Calculated properties

Q: What does r2SCAN+rVV10 give for PbSn3Te4 (space group Pm-3m, #221)?
A: The formation energy per atom is -0.33 eV/atom.